{"formula": "CuAu-type MgIn", "xc": "PET-OMat-S (machine-learned potential)", "remark": "doubtful: it relaxed to a cell whose proportions differ from the given one's by over 8%", "ΔE_f [eV atom⁻¹]": -0.10}
{"formula": "rhombohedral AuInSn", "sg": "R3̄m, no. 166", "xc": "PBE+D3", "remark": "doubtful: it includes the strain energy of another functional's geometry", "ΔE_f [eV atom⁻¹]": -0.16}
{"formula": "monoclinic TaWGe₂Si₂", "sg": "Cm, no. 8", "xc": "PBEsol", "ΔE_f [eV atom⁻¹]": -0.30}
{"formula": "chalcopyrite MgSiAs₂", "sg": "I4̄2d, no. 122", "xc": "optB88-vdW", "ΔE_f [eV atom⁻¹]": -0.34}
{"formula": "Li9Bi2Sb", "sg": "Immm", "xc": "r2SCAN+SOC", "ΔE_f [eV atom⁻¹]": -0.64}
{"formula": "tetragonal LaCuSbO", "sg": "P4/nmm, no. 129", "xc": "r2SCAN", "remark": "doubtful: it includes the strain energy of another functional's geometry", "ΔE_f [eV atom⁻¹]": -1.87}
{"formula": "orthorhombic Li₂Ag₂Sn₂Sb₃As", "sg": "Fmm2, no. 42", "xc": "PET-OMat-S (machine-learned potential)", "ΔE_f [eV atom⁻¹]": -0.16}
{"formula": "trigonal CaMg₂Bi₂", "sg": "P3̄m1, no. 164", "xc": "PBE", "remark": "doubtful: it includes the strain energy of another functional's geometry", "ΔE_f [eV atom⁻¹]": -0.55}
{"formula": "orthorhombic TiNbO₄", "sg": "Imm2, no. 44", "xc": "PBEsol", "ΔE_f [eV atom⁻¹]": -2.77}
{"formula": "NaCu4Sb2", "sg": "R-3m", "xc": "r2SCAN", "remark": "doubtful: it includes the strain energy of another functional's geometry", "ΔE_f [eV atom⁻¹]": -0.12}
{"formula": "tetragonal RbCd₄As₃", "sg": "P4/mmm, no. 123", "xc": "PBEsol+D3(BJ)", "remark": "doubtful: it includes the strain energy of another functional's geometry", "ΔE_f [eV atom⁻¹]": -0.12}
{"formula": "cubic Nb₁₂Al₂GaSn", "sg": "Fm3̄, no. 202", "xc": "WC", "remark": "doubtful: it includes the strain energy of another functional's geometry", "ΔE_f [eV atom⁻¹]": -0.20}